We ran r2SCAN on tetragonal ZrNbN (P4/nmm) and found that its bulk resistivity at room temperature is 24.4 μΩ-cm.
When orthorhombic HfZr<sub>2</sub>N (Cmc2<sub>1</sub>) is calculated with r2SCAN, the bulk resistivity at room temperature is 62.0 μΩ-cm.
When tetragonal TaNbSe (P4/nmm) is calculated with r2SCAN, the bulk resistivity at room temperature is 88.4 μΩ-cm.
When CoIn3 (P42/mnm) is calculated with r2SCAN, the bulk resistivity at room temperature is 43.1 μΩ-cm.
We ran r2SCAN on Pr2MgSi2 (P4/mbm) and found that its bulk resistivity at room temperature is 51.4 μΩ-cm.